First-principles data

Task: estimate the DFT-r2SCAN result for a hafnium substitutional on gadolinium (Hf_{Gd}) (6-fold site) in RuGd₇I₁₂ in R3̄ (substituted fraction x = 1/14).
Answer: total spin magnetic moment of the cell 100 μ_B and maximum site-projected spin moment 7.323 μ_B

Q: What does DFT (LDA) give for a nitrogen substitutional on oxygen (N_{O}) (site 1 of 3) in SiO₂ in I4₁/amd (6.25% N substitution)?
A: The total spin magnetic moment of the cell is 1 μ_B and the maximum site-projected spin moment is 0.522 μ_B.

Task: estimate the SCAN result for the neutral arsenic vacancy (V_{As}) in AlGa₃P₃As in Pmm2 (32 atoms per supercell).
Answer: total spin magnetic moment of the cell 0.926 μ_B and maximum site-projected spin moment 0.113 μ_B

Task: estimate the DFT-PBEsol result for a cobalt substitutional on molybdenum (Co_{Mo}) in tetragonal MoBaO₄ (substituted fraction x = 1/4).
Answer: total spin magnetic moment of the cell 1 μ_B and maximum site-projected spin moment 0.499 μ_B

Q: What does rMS-RPBEl give for the neutral strontium vacancy (Vac_{Sr}) in VAgSrO₄ in P2₁/m (28 atoms per supercell)?
A: The total spin magnetic moment of the cell is 0.000 μ_B and the maximum site-projected spin moment is 0.350 μ_B.

Task: estimate the DFT-PBEsol result for the neutral thorium vacancy (V_{Th}) in TiZrThO₆ in Cm (36 atoms per supercell).
Answer: total spin magnetic moment of the cell 4 μ_B and maximum site-projected spin moment 0.517 μ_B

Q: What does DFT-PBEsol give for an iron substitutional on tin (Fe_{Sn}) in rock-salt SnSe in Fm3̄m (substituted fraction x = 1/16)?
A: The total spin magnetic moment of the cell is 4.002 μ_B and the maximum site-projected spin moment is 3.209 μ_B.

Q: What does r2SCAN+D3(BJ)-ATM give for a fluorine substitutional on sulfur (F_{S}) in MoWSSe₃ in R3m (substituted fraction x = 1/4) (remark: doubtful)?
A: The total spin magnetic moment of the cell is 0.125 μ_B and the maximum site-projected spin moment is 0.043 μ_B.

Task: estimate the r2SCAN+rVV10 result for a lithium substitutional on vanadium (Li_{V}) in trirutile VTa₂O₆ (substituted fraction x = 1/4) (remark: not the ground state).
Answer: total spin magnetic moment of the cell 8 μ_B and maximum site-projected spin moment 2.051 μ_B

Q: What does DFT-PBEsol give for a neutral phosphorus antisite on the aluminum site (P_{Al}) (site 1 of 6) in Al₃NP₂ in P3m1 (48 atoms per supercell) (remark: doubtful)?
A: The total spin magnetic moment of the cell is 0.315 μ_B and the maximum site-projected spin moment is 0.051 μ_B.

Q: What does r2SCANh give for a zirconium substitutional on niobium (Zr_{Nb}) in VNbO₅ in Pnma (substituted fraction x = 1/4) (remark: doubtful)?
A: The total spin magnetic moment of the cell is 1 μ_B.

Q: What does r2SCAN+rVV10 give for an iron substitutional on molybdenum (Fe_{Mo}) (site 2 of 3) in Mo₃WS₂Se₆ in Pmm2 (substituted fraction x = 1/6)?
A: The total spin magnetic moment of the cell is 2 μ_B and the maximum site-projected spin moment is 2.600 μ_B.

Q: What does DFT-r2SCAN give for a phosphorus substitutional on oxygen (P_{O}) (next to 2 Al and 2 Mg) in Al₂MgO₄ in Cmcm (substituted fraction x = 1/40)?
A: The total spin magnetic moment of the cell is 1 μ_B and the maximum site-projected spin moment is 0.409 μ_B.

Task: estimate the r2SCAN+D3(BJ)-ATM result for a rhodium substitutional on copper (Rh_{Cu}) in ilmenite-type VCuO₃ in R3̄ (substituted fraction x = 1/8).
Answer: total spin magnetic moment of the cell 2 μ_B and maximum site-projected spin moment 0.628 μ_B

Q: What does DFT-PBEsol give for the neutral barium vacancy (V_{Ba}) in ZnBa₂O₂Cl₂ in C2/m (28 atoms per supercell)?
A: The total spin magnetic moment of the cell is 2 μ_B and the maximum site-projected spin moment is 0.361 μ_B.

Task: estimate the DFT-PBEsol result for a silicon substitutional on aluminum (Si_{Al}) in Ti₂Al₂BaO₈ in P3̄ (substituted fraction x = 1/4).
Answer: total spin magnetic moment of the cell 1 μ_B and maximum site-projected spin moment 0.472 μ_B

Q: What does DFT-PBEsol give for a silver substitutional on titanium (Ag_{Ti}) in tetragonal TiSrO₃ (substituted fraction x = 1/8) (remark: doubtful)?
A: The total spin magnetic moment of the cell is 0.110 μ_B and the maximum site-projected spin moment is 0.038 μ_B.

Q: What does DFT-r2SCAN give for the neutral indium vacancy (V_{In}) (site 3 of 4) in In₄S₃Se₃ in Cm (30 atoms per supercell)?
A: The total spin magnetic moment of the cell is 1 μ_B and the maximum site-projected spin moment is 0.381 μ_B.

Task: estimate the HSEsol result for Cl substituting for O in CuAl2O4 in Fd-3m (1 in 16).
Answer: total spin magnetic moment of the cell 3 μ_B and maximum site-projected spin moment 0.795 μ_B

Q: What does DFT-r2SCAN give for Fe substituting for Ir in Ca3Ir2Ge4 in C2/m (1 in 8) (remark: doubtful)?
A: The total spin magnetic moment of the cell is 1.821 μ_B and the maximum site-projected spin moment is 2.444 μ_B.

Q: What does DFT-PBEsol give for Co substituting for Mn in tau-MnAl in P4/mmm (1 in 16) (remark: doubtful)?
A: The total spin magnetic moment of the cell is 33.32 μ_B.

Task: estimate the PBEsol+U result for a tin substitutional on phosphorus (Sn_{P}) (site 1 of 2) in Cu₃P₂O₈ in R3 (substituted fraction x = 1/4) (remark: not the ground state).
Answer: total spin magnetic moment of the cell 5 μ_B and maximum site-projected spin moment 0.689 μ_B

Q: What does DFT-HSE06 give for a vanadium substitutional on zirconium in WC-type ZrTe (substituted fraction x = 1/18)?
A: The total spin magnetic moment of the cell is 1.951 μ_B and the maximum site-projected spin moment is 2.591 μ_B.

Q: What does PBEsol+D3(BJ) give for a sulfur substitutional on fluorine (S_{F}) in AlNaCs₂F₆ in Fm3̄m (substituted fraction x = 1/24)?
A: The total spin magnetic moment of the cell is 1 μ_B and the maximum site-projected spin moment is 0.442 μ_B.

Q: What does DD-r2SCANH give for the neutral calcium vacancy (V_{Ca}) in matlockite-type CaHCl (48 atoms per supercell)?
A: The total spin magnetic moment of the cell is 2 μ_B.

Q: What does DFT-r2SCAN give for the neutral copper vacancy (V_{Cu}) in GaCuSiO₄ in I2₁2₁2₁ (28 atoms per supercell) (remark: doubtful: the run may have ended in a false, metastable or unconverged electronic or spin state)?
A: The total spin magnetic moment of the cell is 0.401 μ_B.

Q: What does PBEsol+SOC give for a chromium substitutional on germanium (Cr_{Ge}) in LT-PtTiGe (substituted fraction x = 1/8)?
A: The total spin magnetic moment of the cell is 2.028 μ_B, the maximum site-projected spin moment is 2.816 μ_B and the largest single-atom μ_orb (magnitude) is 0.019 μ_B.

Q: What does DFT-HSE06 give for a silicon substitutional on phosphorus (Si_{P}) (next to 1 B) in Ga₂B₃P₅ in Imm2 (substituted fraction x = 1/15) (remark: doubtful)?
A: The total spin magnetic moment of the cell is 0.000 μ_B and the maximum site-projected spin moment is 0.000 μ_B.

Q: What does DFT-r2SCAN give for P substituting for O (site 3 of 7) in Al2Ti2GeO9 in C2/m (1 in 18) (remark: doubtful)?
A: The total spin magnetic moment of the cell is 0.500 μ_B and the maximum site-projected spin moment is 0.245 μ_B.

Q: What does DFT-PBEsol give for a phosphorus substitutional on oxygen (P_{O}) (3-fold site) in NiBaSe₂O₈ in R3̄ (substituted fraction x = 1/32) (remark: doubtful: the cell isn't fully relaxed)?
A: The total spin magnetic moment of the cell is 7 μ_B and the maximum site-projected spin moment is 1.567 μ_B.

Task: estimate the BEEF-vdW result for an iridium substitutional on copper (Ir_{Cu}) in cubic Cu₃N (substituted fraction x = 1/24) (remark: doubtful: the moment doesn't fit the electron count, so bands are partly filled on this k-mesh).
Answer: total spin magnetic moment of the cell 1.111 μ_B and maximum site-projected spin moment 0.614 μ_B

Q: What does r2SCAN+D3(BJ)-ATM give for an arsenic substitutional on oxygen (As_{O}) (site 4 of 4) in InLa₃O₆ in Cmc2₁ (substituted fraction x = 1/24)?
A: The total spin magnetic moment of the cell is 1 μ_B and the maximum site-projected spin moment is 0.455 μ_B.